Simulation summary

| Compound | Space group | System | Functional | Remark | Result |
|---|---|---|---|---|---|
| monoclinic O$_{2}$Zr | - | Ga–N complex ($\mathrm{Ga_{Zr}}$–$\mathrm{N_{O}}$) | HSE06 hybrid DFT | Ga_Zr–N_O(+6) may not be converged | transition level above valence band (+6/+4) 0.41 eV; transition level below conduction band (+6/+4) 4.80 eV |
| HgMgS$_{2}$ | P3m1 | Al atom occupying a Mg lattice site ($\mathrm{Al_{Mg}}$), in the growth that favours it most | r²SCAN with HSE06 band edges | - | formation energy with Fermi level at valence band top (charge +1) -1.01 eV; formation energy with Fermi level at valence band top (charge 0) 0.70 eV |
| AgMnS$_{4}$Sn | Imma | (011) face, top layer Ag, then 3 S, from the bulk band edges | r2SCAN meta-GGA | - | electron affinity 6.04 eV |
| alpha-OSn | P4/nmm | K–K complex ($\mathrm{K_{Sn}}$–$\mathrm{K_{Sn}}$) | HSE06 hybrid DFT | - | binding energy (positive if they attract) (Fermi level at the valence band's top) -0.21 eV; binding energy (positive if they attract) (Fermi level at mid-gap) -0.21 eV; binding energy (positive if they attract) (Fermi level at the conduction band's bottom) -0.21 eV; binding energy (positive if they attract) (between neutral defects) -0.21 eV |
| BeCd$_{4}$Se$_{5}$ | I-4 | N atom occupying a Se lattice site ($\mathrm{N_{Se}}$), site 8g at 0.09 0.82 0.78 | r²SCAN+rVV10 with HSE06 band edges | further charges may be stable | transition level above valence band (+1/-1) 0.13 eV; transition level below conduction band (+1/-1) 1.84 eV |
| BeCd$_{4}$S$_{5}$ | I-4 | N atom occupying a S lattice site ($\mathrm{N_{S}}$), site 8g at 0.08 0.82 0.79 | HSE06 hybrid DFT | - | transition level above valence band (+2/+1) 0.49 eV; transition level below conduction band (+2/+1) 2.11 eV; transition level above valence band (+1/-1) 0.84 eV; transition level below conduction band (+1/-1) 1.76 eV |
| SrCa2Ag | Cmcm | (010) surface, ending in Sr over 2 Ca | r2SCAN meta-GGA | - | outer atoms move out from slab middle (Sr) -0.10 Å |
| BaSnSi3O9 | P-6c2 | Al on Si's site | r²SCAN with HSE06 band edges | further charges may be stable | unpaired electrons (charge 0) 1; unpaired electrons (charge -1) 0.00 |
| P$_{2}$Ru$_{2}$Sr | I4/mmm | (101) face, top layer P, then Ru | r2SCAN meta-GGA | - | tensile surface stress averaged over directions 1.3 N/m |
| rutile TiO2 | P42/mnm | Al on Ti's site next to F on O's site | HSE06 hybrid DFT | sensitive to the host's soft mode | net spin moment (charge +1) 1 μB; net spin moment (charge 0) 0 μB; net spin moment (charge -1) 1 μB |
| Cl$_{5}$K | Cm | - | r²SCAN+rVV10 | - | nearest neighbours (Cl–Cl) 2.04 Å; nearest neighbours (K–Cl) 3.09 Å |
| AsNbSi | P4/nmm | V in dilute solid solution | r2SCAN meta-GGA | it replaces Nb | heat of solution at saturation 0.26 eV; change of volume -5.2 Å³ per solute atom |
| AsGa | - | Ti diffusing interstitially, zinc-blende, doubly positive, unpaired electrons: 2 | HSE06 hybrid DFT | - | migration barrier (in all three dimensions) 1.39 eV |
| Hf$_{2}$N$_{4}$Zr | Cmcm | (130) face, top layer N, then Zr | r2SCAN meta-GGA | - | outer atoms move out from slab middle (N) 0.04 Å |
| Al$_{2}$C$_{3}$Ti$_{5}$ MAX phase | - | Rh in dilute solid solution | r2SCAN meta-GGA | it replaces Al; with a chemical potential of -0.78 eV for the replaced atom | heat of solution from its element -0.31 eV |
| O$_{25}$Ta$_{9}$V | I-4 | neutral O-site vacancy ($\mathrm{v_{O}}$), site 8g at 0.06 0.43 0.49, O-rich | r2SCAN meta-GGA | - | unrelaxed formation energy 5.73 eV; change of net moment 2 μB |
| ScPd | Pm-3m | (100) surface, ending in Pd over Sc | r2SCAN meta-GGA | - | work function 4.51 eV |
| Heusler Co$_{2}$GaV | - | (111) face, top layer half a layer of Co, then V | r2SCAN meta-GGA | - | work function 4.40 eV |
| C$_{10}$H$_{14}$N$_{2}$O$_{8}$P$_{2}$Zn$_{2}$ | P2$_{1}$/c | (20-1) face, top layer H (out of C$_{2}$H), then O (out of CH$_{2}$O$_{2}$), H (out of HNO), P (out of CP), HO (out of ZnCH$_{3}$O), ZnCH$_{2}$ (out of ZnCH$_{3}$O), C (out of CP), NO (out of HNO), CH$_{2}$O (out of CH$_{2}$O$_{2}$), C$_{2}$H, 2 C (out of C$_{2}$H) and CH$_{2}$O$_{2}$ | r²SCAN+rVV10 | - | surface energy 0.30 J/m2 |
| HfZrO4 | Pc | Si on Hf's site next to interstitial H, an ordered alloy | r2SCAN meta-GGA | - | binding energy (positive if they attract) (Si_Hf(0) + H_i(+1) → Si_Hf–H_i(+1)) 0.73 eV; binding energy (positive if they attract) (Si_Hf(0) + H_i(-1) → Si_Hf–H_i(-1)) 1.50 eV |
| PrCo2P2 | I4/mmm | (103) surface, ending in Co over P | r2SCAN meta-GGA | 4f moments left out | moment within spheres of topmost atoms (Co) 1.15 μB |
| Zn2GaO2N | Cmc21 | (010) surface, ending in Zn2GaO2N over Zn2GaO2N, from the bulk band edges | r2SCAN meta-GGA | - | electron affinity 4.55 eV |
| IrPS | P2$_{1}$3 | S-site vacancy ($\mathrm{V_{S}}$) | r²SCAN with HSE06 band edges | - | transition level above valence band (-1/-2) 2.50 eV; transition level below conduction band (-1/-2) 0.21 eV |
| BLaO$_{5}$Si | P3$_{1}$ | P atom occupying a Si lattice site ($\mathrm{P_{Si}}$), in the growth that favours it most | r²SCAN with HSE06 band edges | - | formation energy with Fermi level at valence band top (charge +1) -3.13 eV; formation energy with Fermi level at valence band top (charge 0) 2.57 eV; formation energy with Fermi level at valence band top (charge -1) 6.47 eV; formation energy with Fermi level at valence band top (charge -2) 12.62 eV; formation energy with Fermi level at valence band top (charge -3) 18.11 eV |
| BiO$_{6}$VZn$_{2}$ | P-1 | Cr atom occupying a Zn lattice site ($\mathrm{Cr_{Zn}}$), site 2i at 0.28 0.39 0.67 | HSE06 hybrid DFT | - | transition level above valence band (+3/+2) 0.71 eV; transition level below conduction band (+3/+2) 3.34 eV; transition level above valence band (+2/+1) 1.94 eV; transition level below conduction band (+2/+1) 2.11 eV; transition level above valence band (+1/0) 2.93 eV; transition level below conduction band (+1/0) 1.12 eV |
| CuAu-type As$_{2}$GaIn | - | C–Si complex ($\mathrm{C_{As}}$–$\mathrm{Si_{In}}$), an ordered alloy | HSE06 hybrid DFT | C_As–Si_In(0) can rearrange into a lower defect | binding energy (positive if they attract) (C_As(-1) + Si_In(+1) → C_As–Si_In(0)) 0.36 eV |
| ZnInGaO4 | R3m | Ti on Ga's site, in the growth that favours it most | r²SCAN with HSE06 band edges | further charges may be stable | formation energy with Fermi level in mid gap -1.07 eV |
| O$_{11}$P$_{4}$Sn | Cmce | (010) face, top layer Sn, then 2 O | r2SCAN meta-GGA | - | theoretical gap at face 4.44 eV |
| AlCTi$_{2}$ | R-3m | - | r2SCAN meta-GGA | - | volume 13.9 Å³/atom |
| 4H-CSi | - | Ti–O complex ($\mathrm{Ti_{Si}}$–$\mathrm{O_{i}}$) | HSE06 hybrid DFT | shallow levels aren't counted | highest stable charge 1 e; lowest stable charge -2 e |
| HfSSe | P2$_{1}$/m | - | r²SCAN+rVV10 | - | exfoliation energy 17.6 meV/Å²; exfoliation energy 69 meV/atom; exfoliation energy from a better stacking 17.9 meV/Å² |
| TeZn | F-43m | Mn diffusing interstitially, zinc-blende, doubly positive, unpaired electrons: 5 | HSE06 hybrid DFT | - | migration barrier (in all three dimensions) 0.56 eV |